When NiPdGe$_{2}$ (P2$_{1}$/m, #11) (ε$_{biax}$ = +1.5% in the (010) plane) is calculated with PBEsol, the density of states within about 0.2 eV of the Fermi level is 0.359 states/eV per atom, the energy relative to the unstrained cell is 2.676 meV/atom and the mean in-plane stress, positive in tension is 1.563 GPa.
Experiment gives Al2Ca (Fd-3m) at ambient pressure a melting point of 1353 K. When C15 Al$_{2}$Ca (external pressure of 1 GPa) is calculated with PBEsol, the density of states within about 0.2 eV of the Fermi level is 0.468 states/eV per atom and the melting point is 1518 K.
We ran PW91 on MoW$_{2}$Zr (P2/m, #10) (+3% [001]/[010] shear strain) and found that its density of states within about 0.2 eV of the Fermi level is 0.779 states/eV per atom, its mean Fermi velocity is 4.978 10⁵ m/s, its energy relative to the unstrained cell is 3.548 meV/atom and its shear stress is 2.203 GPa.
We ran r²SCAN on Ni$_{2}$Pt$_{3}$MnPd$_{2}$ (Cmmm, #65) and found that its density of states within about 0.2 eV of the Fermi level is 1.122 states/eV per atom, its spin polarisation near the Fermi level is -34.40 % and its largest spin moment on one atom is 3.889 μB.